Relaxed structures from a DFT study of Ga on Hf's site near the interface of amorphous HfO2 on amorphous In3GaZn2O8

They can include metastable forms and reference structures, such as a clean host or a free molecule. Learned potentials proposed many of the starting structures, and made any amorphous part.

A periodic cell (Ga11Hf39In30O160Zn20, charge -1), relaxed in r2SCAN:
260
Lattice="11 0 0 0 11 0 0 0 26.6804" pbc="T T T"
In 1.736 9.234 0.246
O 4.365 5.736 0.306
O 5.063 0.015 0.507
Ga 0.841 4.069 0.739
O 3.49 8.255 0.708
In 9.629 1.822 0.938
O 10.514 5.383 0.906
Zn 5.059 1.874 1.084
O 0.419 7.765 1.109
O 7.017 5.29 1.407
Zn 6.904 7.377 1.406
O 8.854 7.329 1.545
O 7.42 9.652 1.459
In 9.608 9.381 1.778
In 1.888 0.94 1.95
O 0.587 2.598 1.912
In 4.869 9.502 1.94
O 0.697 10.2 1.886
O 1.947 5.046 1.972
In 3.662 6.502 2.083
Zn 7.215 0.418 2.25
In 8.888 5.259 2.336
O 3.566 2.151 2.423
Zn 5.929 4.119 2.439
Ga 0.736 6.445 2.401
O 9.229 0.401 2.474
O 6.436 2.276 2.494
O 5.39 7.602 2.746
O 9.145 3.193 2.763
O 3.123 10.4 2.918
Zn 3.025 3.797 3.292
O 2.12 7.339 3.278
O 4.601 5.018 3.449
O 5.778 10.709 3.527
O 10.499 5.932 3.66
In 1.525 9.244 3.691
Zn 4.222 0.838 3.84
O 10.246 9.078 3.877
Zn 7.741 2.432 3.969
In 10.988 3.362 3.992
O 7.878 5.619 4.233
O 0.673 1.265 4.273
In 9.928 0.115 4.516
In 5.752 6.578 4.661
In 9.225 7.371 4.679
O 1.847 3.958 4.779
O 7.991 0.69 4.948
O 7.267 8.098 4.872
In 6.619 9.948 5.319
O 3.476 1.332 5.493
O 9.774 3.65 5.64
O 7.027 3.096 5.678
O 3.816 6.915 5.669
O 1.82 9.304 5.747
Ga 8.066 4.649 5.856
In 1.516 1.135 6.243
In 2.586 5.268 6.228
O 4.72 9.712 6.321
O 6.297 5.515 6.367
O 10.627 0.034 6.525
Ga 3.328 8.473 6.519
O 9.879 7.933 6.561
Ga 4.239 0.412 6.919
Zn 5.479 3.596 6.894
In 7.604 1.433 6.969
Zn 0.299 9.169 6.988
O 7.427 10.358 7.21
O 5.542 1.58 7.426
O 8.801 5.313 7.442
O 3.805 4.253 7.516
O 0.984 5.529 7.473
In 10.548 3.974 7.681
O 2.704 0.285 7.897
O 0.829 2.253 7.927
Ga 9.121 7.048 7.95
O 9.052 2.326 8.095
Zn 6.327 6.059 8.187
O 2.794 8.098 8.245
In 10.283 0.578 8.581
O 7.508 7.551 8.748
O 6.307 4.083 8.818
O 0.461 9.764 8.862
Zn 1.44 6.722 8.984
In 6.995 9.671 9.102
O 10.383 7.011 9.296
Zn 5.393 1.319 9.45
Zn 2.091 1.94 9.377
In 2.602 9.788 9.532
In 4.271 4.464 9.585
O 4.95 10.389 9.581
O 7.264 1.22 9.732
O 9.02 10.032 9.738
In 7.985 3.359 9.79
O 10.011 4.239 9.808
O 5.242 6.426 9.837
O 3.949 2.442 9.891
O 2.603 5.654 10.25
Ga 10.478 8.799 10.27
O 10.406 1.203 10.539
O 2.274 0.456 10.744
O 1.293 8.033 10.702
Ga 9.774 5.902 10.808
In 6.989 7.058 11.019
In 3.743 7.178 11.15
O 1.623 2.977 11.204
O 7.979 5.252 11.2
O 6.604 9.085 11.159
In 8.509 0.562 11.278
O 9.14 7.665 11.342
In 10.577 3.033 11.618
O 3.516 9.157 11.567
Ga 5.119 10.131 11.57
O 8.467 2.697 11.813
Zn 0.75 0.395 11.897
In 3.519 1.932 11.951
O 4.023 4.093 12.077
In 1.981 4.804 12.148
O 10.777 9.701 12.094
O 5.387 0.894 12.226
O 10.804 5.21 12.221
O 5.401 6.764 12.553
In 1.33 8.35 12.785
Zn 8.051 4.218 12.971
O 8.021 10.671 13.043
O 2.62 6.624 13.143
In 9.125 8.782 13.136
O 10.776 1.515 13.182
Ga 4.967 5.1 13.262
O 2.534 1.018 13.575
O 5.172 9.85 13.664
O 6.361 4.069 13.798
O 10.723 7.482 13.851
O 1.185 3.944 13.994
Zn 5.888 8.057 13.998
O 7.726 7.667 14.086
Hf 6.332 0.413 14.237
Zn 3.342 10.401 14.335
Hf 10.938 5.597 14.494
O 9.085 4.69 14.559
Zn 9.74 0.758 14.712
O 2.223 8.788 14.668
Hf 1.112 2.061 14.758
O 4.277 5.298 14.978
O 5.158 1.913 15.09
Hf 3.16 7.024 15.342
O 0.463 0.002 15.426
O 8.056 0.413 15.406
Zn 8.281 6.603 15.572
O 10.33 2.492 15.686
O 4.918 7.985 15.68
Hf 5.791 3.904 15.781
O 1.551 5.92 15.825
O 2.448 2.361 16.239
O 5.832 10.743 16.173
Ga 9.108 3.746 16.309
O 10.096 6.159 16.278
O 3.109 10.713 16.293
O 7.442 2.804 16.362
O 6.767 5.542 16.379
Hf 1.346 9.766 16.696
Hf 4.328 1.188 16.848
O 7.681 7.952 17.036
Hf 5.857 8.921 17.21
Hf 7.8 0.933 17.332
O 4.604 3.41 17.349
O 2.549 7.855 17.294
O 10.867 8.356 17.415
O 0.278 4.171 17.596
Hf 0.667 6.429 17.628
O 9.516 10.69 17.651
Hf 2.086 3.355 17.923
O 8.698 4.615 17.939
O 5.944 1.276 18.304
O 9.184 2.019 18.349
Hf 7.132 5.979 18.313
Hf 9.078 8.814 18.311
O 5.345 7.385 18.441
O 4.525 9.902 18.536
O 7.256 10.044 18.523
O 1.308 10.684 18.502
O 3.374 1.854 18.688
O 2.282 5.219 18.754
O 0.886 2.158 19.113
Hf 10.475 0.574 19.259
Hf 10.082 3.69 19.278
O 6.026 4.777 19.305
Hf 3.622 8.15 19.329
Hf 5.245 2.983 19.429
O 10.706 5.899 19.466
O 8.384 7.179 19.457
O 1.511 7.736 19.752
O 10.016 9.491 20.013
Hf 5.94 10.724 20.039
Hf 2.508 0.671 20.098
O 6.828 2.395 20.496
O 8.665 4.523 20.544
Hf 1.555 5.791 20.616
O 4.534 1.042 20.737
O 9.824 1.983 20.728
O 3.665 6.631 20.682
O 2.75 9.711 20.738
O 5.142 9.072 20.931
O 0.647 0.198 21.022
O 0.461 4.034 21.009
O 4.294 3.698 21.116
Hf 9.336 6.316 21.079
Hf 0.724 9.077 21.183
O 7.382 10.668 21.389
O 2.316 1.952 21.71
Hf 7.581 3.458 21.927
O 0.123 6.979 21.877
Hf 0.327 2.193 22.054
O 8.079 7.582 22.067
Hf 4.431 5.487 22.187
O 6.447 5.165 22.349
O 2.289 5.617 22.517
Hf 4.175 2.152 22.632
Hf 3.937 9.129 22.567
Hf 8.242 9.498 22.64
O 1.989 8.556 22.818
O 10.252 9.39 22.799
O 8.892 5.29 22.994
O 4.195 0.033 23.109
O 6.231 2.36 23.216
O 8.935 2.588 23.275
O 4.841 7.355 23.27
O 4.07 4.052 23.612
O 0.615 0.677 23.72
O 0.454 3.267 23.812
Hf 7.293 6.549 23.752
Hf 1.374 6.852 23.788
O 7.305 8.614 24.245
O 8.627 10.892 24.247
Hf 9.73 4.214 24.538
Hf 7.545 1.695 24.642
O 3.232 1.845 24.556
Hf 10.53 10.247 24.676
O 3.773 9.191 24.847
O 6.146 0.178 24.907
O 10.969 5.897 24.895
O 5.801 5.784 24.983
O 2.83 6.292 25.031
Hf 4.138 0.116 25.245
Hf 1.181 1.897 25.248
O 0.598 8.493 25.231
O 8.468 6.203 25.419
O 8.054 3.488 25.48
Hf 3.863 4.305 25.576
Hf 4.519 7.368 25.554
Hf 7.304 9.879 26.048
O 10.855 0.567 26.196
O 10.608 3.12 26.193
O 9.305 9.134 26.207
O 2.18 3.503 26.283
Zn 6.762 4.655 26.29
Hf 10.056 7.103 26.332
O 5.293 3.146 26.356
O 2.393 0.296 26.495
O 6.059 8.285 26.543
O 7.942 0.947 26.624

A periodic cell (Ga11Hf39In30O160Zn20, net moment 1 μB), relaxed in r2SCAN:
260
Lattice="11 0 0 0 11 0 0 0 26.6804" pbc="T T T"
O 4.38 5.73 0.302
In 1.744 9.224 0.255
O 5.08 10.998 0.497
Ga 0.839 4.062 0.738
O 3.505 8.248 0.702
In 9.63 1.812 0.936
O 10.51 5.371 0.898
Zn 5.071 1.856 1.085
O 0.427 7.751 1.101
O 7.026 5.275 1.396
Zn 6.907 7.362 1.404
O 8.857 7.322 1.528
O 7.428 9.658 1.457
In 9.613 9.373 1.779
O 0.587 2.586 1.904
In 4.876 9.496 1.944
O 0.702 10.188 1.887
In 1.89 0.933 1.953
O 1.95 5.039 1.966
In 3.668 6.494 2.08
Zn 7.223 0.402 2.292
In 8.892 5.254 2.337
O 3.572 2.141 2.42
Zn 5.934 4.109 2.434
Ga 0.744 6.439 2.403
O 9.237 0.394 2.474
O 6.444 2.263 2.492
O 5.398 7.594 2.743
O 9.151 3.188 2.763
O 3.127 10.392 2.916
Zn 3.03 3.789 3.288
O 2.129 7.335 3.275
O 4.606 5.011 3.445
O 5.776 10.696 3.54
O 10.502 5.933 3.657
In 1.532 9.238 3.699
Zn 4.221 0.832 3.841
O 10.25 9.071 3.878
Zn 7.747 2.436 3.969
In 10.989 3.354 3.993
O 7.881 5.616 4.234
O 0.674 1.259 4.275
In 9.931 0.107 4.519
In 5.753 6.572 4.661
In 9.228 7.366 4.686
O 1.849 3.953 4.774
O 7.992 0.684 4.943
O 7.269 8.091 4.881
In 6.621 9.938 5.333
O 3.475 1.324 5.495
O 9.774 3.647 5.643
O 7.027 3.095 5.676
O 3.817 6.91 5.678
O 1.824 9.299 5.757
Ga 8.067 4.648 5.858
In 1.515 1.133 6.246
In 2.581 5.263 6.224
O 4.725 9.706 6.343
O 6.298 5.511 6.37
O 10.629 0.029 6.531
Ga 3.33 8.466 6.532
O 9.879 7.928 6.571
Ga 4.241 0.411 6.92
Zn 5.478 3.597 6.893
In 7.609 1.437 6.958
Zn 0.301 9.165 6.995
O 7.439 10.363 7.218
O 5.546 1.581 7.427
O 3.8 4.247 7.514
O 8.798 5.307 7.451
O 0.982 5.522 7.477
In 10.544 3.969 7.683
O 2.709 0.293 7.908
O 0.823 2.248 7.933
Ga 9.119 7.042 7.957
O 9.047 2.325 8.104
Zn 6.322 6.062 8.187
O 2.79 8.096 8.263
In 10.278 0.574 8.582
O 6.3 4.088 8.826
O 7.506 7.549 8.759
O 0.46 9.759 8.876
Zn 1.431 6.716 8.983
In 6.997 9.67 9.104
O 10.379 7.006 9.308
Zn 5.392 1.33 9.441
Zn 2.097 1.942 9.368
In 2.603 9.797 9.534
In 4.262 4.472 9.578
O 4.962 10.396 9.589
O 7.259 1.23 9.752
In 7.976 3.357 9.796
O 10.004 4.24 9.826
O 5.228 6.436 9.836
O 9.018 10.028 9.752
O 3.947 2.449 9.898
O 2.593 5.652 10.258
Ga 10.474 8.791 10.275
O 10.395 1.195 10.544
O 2.27 0.464 10.748
O 1.28 8.023 10.732
Ga 9.764 5.899 10.823
In 6.97 7.06 11.016
In 3.717 7.193 11.14
O 1.617 2.983 11.216
O 7.964 5.254 11.213
O 6.621 9.097 11.181
In 8.499 0.557 11.285
O 9.135 7.657 11.352
In 10.57 3.026 11.61
O 3.519 9.171 11.564
Ga 5.123 10.139 11.565
O 8.463 2.699 11.836
Zn 0.74 0.378 11.884
In 3.512 1.938 11.949
O 4.011 4.091 12.102
O 10.759 9.69 12.125
O 5.391 0.908 12.239
In 1.972 4.808 12.156
O 10.789 5.213 12.257
O 5.372 6.77 12.554
In 1.276 8.319 12.813
Zn 8.015 4.225 12.966
In 9.09 8.772 13.135
O 8.042 10.69 13.081
O 10.79 1.513 13.174
O 2.599 6.628 13.158
Ga 4.946 5.112 13.274
O 2.543 1.029 13.584
O 5.168 9.866 13.664
O 6.349 4.11 13.847
O 10.667 7.453 13.919
O 1.178 3.961 14.024
Zn 5.855 8.069 13.988
O 7.69 7.661 14.082
Hf 6.317 0.448 14.224
Zn 3.333 10.393 14.307
Hf 10.902 5.56 14.509
O 9.044 4.71 14.589
Zn 9.725 0.739 14.662
O 2.193 8.797 14.672
Hf 1.113 2.053 14.752
O 4.23 5.303 14.991
O 5.152 1.943 15.115
Hf 3.133 7.037 15.341
O 0.448 0.011 15.422
O 8.033 0.534 15.408
Zn 8.211 6.604 15.571
O 10.322 2.49 15.656
O 4.892 7.997 15.682
Hf 5.73 3.935 15.815
O 1.467 6.003 15.825
O 2.446 2.333 16.241
O 5.831 10.755 16.155
Ga 9.062 3.668 16.251
O 3.119 10.692 16.276
O 7.382 2.859 16.445
O 6.714 5.575 16.406
O 9.998 6.159 16.419
Hf 1.34 9.778 16.679
Hf 4.304 1.179 16.845
O 7.649 8.002 17.017
Hf 5.826 8.973 17.189
Hf 7.79 0.958 17.35
O 2.563 7.848 17.309
O 4.516 3.46 17.377
O 10.877 8.363 17.392
O 0.363 4.204 17.583
O 9.504 10.719 17.65
Hf 0.744 6.462 17.707
O 8.829 4.734 17.796
Hf 2.161 3.374 17.914
O 5.923 1.284 18.287
O 9.2 2.087 18.313
Hf 7.022 6.109 18.317
Hf 9.08 8.826 18.289
O 5.362 7.4 18.458
O 4.515 9.909 18.53
O 7.248 10.068 18.518
O 1.309 10.699 18.486
O 3.382 1.831 18.687
O 2.319 5.255 18.77
O 0.907 2.18 19.09
Hf 10.492 0.593 19.241
Hf 10.189 3.699 19.272
O 6.104 4.734 19.257
Hf 5.25 2.969 19.439
O 8.397 7.182 19.427
Hf 3.61 8.165 19.356
O 10.724 5.882 19.473
O 1.504 7.721 19.723
O 10.024 9.495 19.985
Hf 5.946 10.728 20.05
Hf 2.514 0.668 20.104
O 6.842 2.365 20.475
O 8.686 4.498 20.467
O 4.538 1.045 20.738
O 9.851 1.992 20.702
Hf 1.576 5.786 20.651
O 3.673 6.647 20.705
O 2.74 9.7 20.723
O 5.133 9.073 20.918
O 0.647 0.195 21.01
O 0.494 4.023 21.003
O 4.305 3.708 21.105
Hf 9.337 6.292 21.063
Hf 0.712 9.074 21.182
O 7.383 10.654 21.394
O 2.32 1.947 21.711
Hf 7.615 3.445 21.895
O 0.129 6.967 21.86
O 8.092 7.567 22.049
Hf 0.328 2.169 22.072
Hf 4.449 5.486 22.213
O 6.466 5.153 22.32
O 2.301 5.611 22.536
Hf 4.186 2.147 22.637
Hf 3.94 9.118 22.576
Hf 8.25 9.48 22.639
O 1.992 8.549 22.804
O 10.265 9.379 22.787
O 8.908 5.258 22.947
O 4.194 0.026 23.101
O 6.25 2.353 23.182
O 8.964 2.569 23.244
O 4.862 7.35 23.263
O 4.088 4.042 23.615
O 0.619 0.671 23.712
Hf 7.306 6.535 23.741
O 0.472 3.261 23.808
Hf 1.385 6.853 23.808
O 7.319 8.595 24.237
O 8.64 10.876 24.232
Hf 9.74 4.209 24.529
Hf 7.56 1.679 24.614
O 3.243 1.838 24.554
Hf 10.537 10.236 24.679
O 3.789 9.18 24.834
O 6.154 0.172 24.89
O 10.98 5.886 24.89
O 5.813 5.774 24.97
O 2.843 6.292 25.033
Hf 4.147 0.106 25.244
O 0.61 8.485 25.227
Hf 1.189 1.888 25.25
O 8.049 3.483 25.435
O 8.491 6.176 25.385
Hf 3.866 4.297 25.584
Hf 4.539 7.362 25.559
Hf 7.311 9.882 26.05
O 10.866 0.554 26.19
O 10.605 3.108 26.181
O 9.312 9.126 26.2
O 2.18 3.496 26.28
Zn 6.766 4.634 26.282
Hf 10.059 7.093 26.333
O 5.293 3.139 26.363
O 2.403 0.285 26.491
O 6.078 8.276 26.538
O 7.959 0.945 26.595

A periodic cell (Ga11Hf39In30O160Zn20, charge +1), relaxed in r2SCAN:
260
Lattice="11 0 0 0 11 0 0 0 26.6804" pbc="T T T"
O 4.363 5.734 0.334
In 1.731 9.253 0.283
O 5.08 10.996 0.514
O 3.48 8.254 0.731
Ga 0.837 4.08 0.751
O 10.513 5.391 0.917
In 9.623 1.831 0.956
Zn 5.075 1.866 1.076
O 0.412 7.778 1.131
O 7.003 5.292 1.436
Zn 6.91 7.388 1.443
O 7.434 9.652 1.488
O 8.859 7.335 1.589
In 9.629 9.383 1.807
O 0.58 2.611 1.917
O 0.713 10.197 1.93
In 1.872 0.948 2.014
O 1.946 5.037 1.999
In 4.863 9.494 1.963
In 3.668 6.492 2.114
Zn 7.231 0.405 2.293
In 8.886 5.256 2.337
O 3.569 2.156 2.403
Ga 0.742 6.45 2.412
O 9.247 0.4 2.484
O 6.414 2.254 2.523
Zn 5.933 4.104 2.47
O 9.137 3.19 2.762
O 5.389 7.598 2.775
O 3.137 10.402 2.952
Zn 3.027 3.785 3.304
O 2.13 7.323 3.304
O 4.601 5.005 3.479
O 5.795 10.69 3.545
O 10.522 5.895 3.671
In 1.569 9.23 3.749
Zn 4.276 0.869 3.8
O 10.287 9.073 3.906
Zn 7.759 2.412 3.966
In 10.989 3.398 3.973
O 0.7 1.281 4.249
O 7.902 5.606 4.237
In 9.969 0.116 4.52
In 5.781 6.556 4.667
In 9.255 7.358 4.679
O 1.865 3.878 4.825
O 8.025 0.666 4.939
O 7.295 8.067 4.885
In 6.648 9.918 5.316
O 3.514 1.356 5.449
O 9.806 3.653 5.649
O 7.068 3.068 5.674
O 3.867 6.872 5.729
Ga 8.096 4.629 5.849
O 1.883 9.187 5.814
In 1.556 1.287 6.209
In 2.625 5.229 6.223
O 4.755 9.688 6.348
O 6.323 5.467 6.357
O 10.719 0.058 6.519
O 9.912 7.945 6.557
Ga 3.401 8.418 6.595
Ga 4.254 0.406 6.849
Zn 5.501 3.563 6.842
In 7.635 1.397 6.952
Zn 0.329 9.183 6.974
O 7.483 10.322 7.19
O 5.57 1.546 7.389
O 8.814 5.322 7.446
O 3.826 4.179 7.503
O 1.019 5.535 7.46
In 10.564 3.994 7.676
O 2.73 0.351 7.853
O 0.859 2.3 7.935
Ga 9.145 7.069 7.936
O 9.087 2.302 8.073
Zn 6.451 6.026 8.157
O 2.97 8.068 8.398
In 10.344 0.572 8.555
O 6.367 4.029 8.785
O 7.549 7.558 8.754
O 0.547 9.742 8.876
Zn 1.431 6.683 8.977
In 7.036 9.663 9.08
O 10.41 6.997 9.281
Zn 5.412 1.292 9.384
Zn 2.115 2.04 9.385
In 4.371 4.443 9.541
In 2.67 9.911 9.46
O 4.947 10.365 9.592
O 7.282 1.081 9.652
In 8.034 3.289 9.729
O 9.094 9.986 9.701
O 10.025 4.216 9.822
O 5.346 6.394 9.773
O 4.006 2.44 9.888
O 2.693 5.615 10.197
Ga 10.531 8.754 10.248
O 10.418 1.208 10.512
O 2.329 0.505 10.742
In 3.746 7.338 10.716
O 1.336 7.91 10.727
Ga 9.78 5.883 10.787
In 6.987 7.051 11.087
In 8.521 0.467 11.218
O 1.647 2.987 11.206
O 7.989 5.226 11.221
O 6.657 9.118 11.17
O 9.145 7.633 11.314
O 3.518 9.169 11.575
Ga 5.138 10.138 11.567
Zn 0.738 0.321 11.742
O 8.441 2.583 11.717
In 10.588 3.033 11.663
In 3.591 1.948 11.925
O 4.101 4.068 12.117
In 2.078 4.828 12.086
O 10.804 9.643 12.055
O 5.475 0.917 12.225
O 10.909 5.27 12.159
O 5.196 6.819 12.455
In 1.318 8.29 12.791
Zn 7.949 4.044 12.851
O 10.915 1.431 13.126
In 9.107 8.712 13.106
O 8.195 10.695 13.113
Ga 4.949 5.178 13.278
O 2.316 6.513 13.423
O 2.717 1.033 13.617
O 5.181 9.895 13.64
O 9.749 3.82 13.874
O 6.471 4.361 13.901
O 10.649 7.477 13.897
O 7.561 7.622 13.893
Zn 5.716 8.057 13.925
O 1.381 3.909 13.966
Hf 6.327 0.483 14.227
Zn 9.666 0.721 14.437
Hf 0.037 5.54 14.357
Zn 3.396 10.311 14.378
Hf 1.291 2.007 14.6
O 2.122 8.834 14.72
O 4.237 5.332 15.002
O 5.229 2.001 15.1
O 10.027 2.991 15.077
O 8.039 0.671 15.38
Hf 3.044 6.985 15.377
O 0.36 0.253 15.509
Zn 7.972 6.716 15.5
O 9.533 5.624 15.695
O 4.791 8.04 15.652
Hf 5.809 3.976 15.843
O 1.332 6.001 15.978
O 5.792 10.783 16.126
O 2.409 2.391 16.237
O 3.037 10.774 16.29
O 7.515 3.007 16.456
O 6.639 5.651 16.508
Ga 9.185 3.995 16.595
Hf 1.26 9.88 16.653
Hf 4.301 1.257 16.849
O 7.625 8.052 16.967
Hf 5.771 8.981 17.177
Hf 7.784 1.047 17.324
O 10.758 8.305 17.33
O 4.608 3.434 17.359
O 2.516 7.879 17.358
O 0.043 4.005 17.502
O 9.459 10.735 17.646
Hf 1.929 3.336 17.91
Hf 0.834 6.651 17.864
O 8.619 4.773 18.183
O 5.915 1.331 18.279
O 9.217 2.088 18.299
Hf 8.985 8.864 18.307
Hf 7.019 6.066 18.428
O 5.315 7.471 18.473
O 4.477 9.97 18.515
O 7.197 10.088 18.507
O 1.243 10.709 18.477
O 3.312 1.898 18.666
O 2.167 5.165 18.773
O 0.854 2.16 19.168
Hf 10.43 0.587 19.272
Hf 10.02 3.723 19.406
O 5.935 4.841 19.411
Hf 3.627 8.217 19.415
Hf 5.182 3.024 19.452
O 10.692 5.907 19.501
O 8.335 7.267 19.494
O 1.48 7.719 19.714
O 10.011 9.507 19.974
Hf 5.897 10.761 20.032
Hf 2.465 0.714 20.106
O 6.788 2.424 20.486
O 4.484 1.076 20.721
O 9.772 1.994 20.731
O 8.657 4.558 20.68
Hf 1.518 5.766 20.713
O 3.604 6.625 20.692
O 2.679 9.737 20.736
O 5.061 9.095 20.909
O 0.594 0.209 21.031
O 4.234 3.713 21.148
O 0.436 4.027 21.056
Hf 9.291 6.379 21.137
Hf 0.673 9.105 21.214
O 7.324 10.666 21.389
O 2.264 1.95 21.736
O 0.109 7.001 21.88
Hf 7.502 3.465 21.966
Hf 0.272 2.166 22.107
O 8.024 7.626 22.099
Hf 4.411 5.508 22.226
O 6.421 5.187 22.393
O 2.261 5.638 22.582
Hf 3.894 9.149 22.609
Hf 4.131 2.17 22.66
Hf 8.188 9.54 22.684
O 1.953 8.581 22.828
O 10.21 9.412 22.797
O 4.176 0.05 23.117
O 8.884 5.378 23.062
O 6.189 2.362 23.233
O 8.903 2.62 23.276
O 4.801 7.38 23.274
O 4.049 4.069 23.636
O 0.582 0.687 23.737
O 0.434 3.268 23.829
Hf 7.276 6.58 23.805
Hf 1.361 6.888 23.864
O 7.268 8.644 24.283
O 8.611 10.928 24.263
O 3.207 1.851 24.567
Hf 9.72 4.225 24.553
Hf 7.515 1.715 24.679
Hf 10.501 10.256 24.709
O 6.129 0.195 24.92
O 10.942 5.917 24.918
O 3.756 9.205 24.859
O 5.77 5.805 25.002
O 2.809 6.32 25.081
Hf 4.123 0.13 25.267
Hf 1.169 1.9 25.28
O 0.588 8.514 25.252
O 8.038 3.517 25.487
O 8.424 6.242 25.487
Hf 3.864 4.312 25.607
Hf 4.504 7.387 25.598
Hf 7.276 9.902 26.095
O 10.846 0.562 26.219
O 10.594 3.124 26.204
O 9.285 9.148 26.224
O 5.3 3.134 26.342
O 2.168 3.517 26.287
Zn 6.755 4.686 26.313
Hf 10.033 7.117 26.366
O 2.389 0.311 26.519
O 7.924 0.968 26.644
O 6.044 8.294 26.586
